Relaxed structures from a DFT study of the reaction Ni(CH2CHCH2)2* → Ni(CH2CHCH2)(CH2CHCH)* + H* on Ni/Si-terminated NiSi(111) precovered with 2.6 N(CH3)2 per nm²

They can include metastable forms and reference structures, such as a clean host or a free molecule. Learned potentials proposed many of the starting structures, and made any amorphous part.

A slab (C6H18N3Ni42Si48), relaxed in rev-vdW-DF2 with the first 51 atoms held:
117
Lattice="12.2077 0 0 -3.6401 9.4845 0 0 0 25" pbc="T T F"
Si 10.925 0.632 6
Si 5.643 3.794 6
Si 0.36 6.955 6
Ni 10.224 2.833 6.214
Ni 4.942 5.995 6.214
Ni -0.341 9.156 6.214
Si 5.426 0.475 6.349
Si 0.144 3.637 6.349
Si 7.069 6.798 6.349
Si 1.746 1.488 6.425
Si 8.671 4.65 6.425
Si 3.389 7.811 6.425
Ni 3.874 2.291 6.56
Ni -1.409 5.453 6.56
Ni 5.516 8.614 6.56
Si 8.455 1.331 6.774
Si 3.172 4.492 6.774
Si -2.11 7.654 6.774
Ni 6.365 2.25 7.511
Ni 1.083 5.412 7.511
Ni 8.008 8.573 7.511
Ni -0.119 1.743 7.78
Ni 6.806 4.905 7.78
Ni 1.523 8.066 7.78
Si 9.998 2.662 8.517
Si 4.716 5.824 8.517
Si -0.567 8.985 8.517
Ni 2.372 1.702 8.731
Ni 9.297 4.863 8.731
Ni 4.015 8.025 8.731
Si 6.102 0.357 8.942
Si 4.499 2.505 8.866
Si 0.82 3.518 8.942
Si -0.783 5.667 8.866
Si 7.745 6.68 8.942
Si 6.142 8.828 8.866
Ni 8.229 1.16 9.077
Ni 2.947 4.321 9.077
Ni -2.336 7.483 9.077
Si 0.603 0.2 9.291
Si 7.528 3.361 9.291
Si 2.246 6.522 9.291
Ni 10.721 1.119 10.028
Ni 5.438 4.28 10.028
Ni 0.156 7.441 10.028
Ni 4.236 0.612 10.296
Ni -1.046 3.773 10.296
Ni 5.879 6.934 10.296
Si 2.147 1.531 11.033
Si 9.072 4.692 11.033
Si 3.789 7.854 11.033
Ni 6.738 0.571 11.243
Ni 8.356 6.894 11.247
Ni 1.42 3.727 11.254
Si 8.873 1.413 11.424
Si 3.581 4.515 11.425
Si -1.706 7.669 11.417
Si 6.815 8.712 11.431
Si 5.183 2.371 11.48
Si -0.115 5.544 11.465
Ni 0.39 0.013 11.569
Ni 7.324 3.183 11.569
Ni 2.038 6.332 11.559
Si -0.358 2.224 11.778
Si 6.605 5.382 11.756
Si 1.337 8.555 11.797
Ni -0.784 9.465 12.54
Ni 4.477 6.307 12.64
Ni 3.275 2.598 12.836
Ni 9.658 3.173 12.807
Ni 4.937 8.912 12.805
Ni -2.002 5.778 12.854
Si 6.584 0.321 13.638
Si 1.24 3.457 13.629
Si 8.158 6.563 13.613
Ni 7.407 8.818 13.63
Ni 5.739 2.527 13.703
Ni 0.468 5.717 13.653
Si 0.955 0.05 13.92
Si 9.538 1.152 13.905
Ni -0.481 1.857 13.949
Ni 6.398 5.01 13.906
Si 2.56 6.455 13.892
Si 4.203 4.35 13.992
Si -1.054 7.558 14
Ni 1.133 8.235 13.998
Si 4.205 0.941 14.25
Si -1.088 4.161 14.333
Si 5.828 7.3 14.289
Si 7.817 3.171 14.377
H 9.301 5.604 16.033
N 5.644 7.314 16.025
N 7.949 3.175 16.128
N -1.207 4.356 16.063
H 3.718 6.451 16.156
H 9.562 1.827 16.35
H 6.448 4.647 16.344
H 7.622 8.003 16.308
H 0.463 3.127 16.469
C -2.039 5.38 16.669
H -1.472 6.322 16.833
C 4.433 7.021 16.768
C 8.715 2.233 16.922
C 6.971 3.884 16.942
C 6.704 7.823 16.885
C -0.144 3.907 16.952
H 3.927 7.946 17.108
H 0.525 4.742 17.241
H 8.086 1.384 17.263
H 6.209 3.194 17.356
H 6.409 8.781 17.357
H 9.797 5.037 17.651
H 4.67 6.413 17.661
H 6.923 7.1 17.693
H 9.126 2.73 17.82
H 7.472 4.391 17.788
H -0.575 3.479 17.875
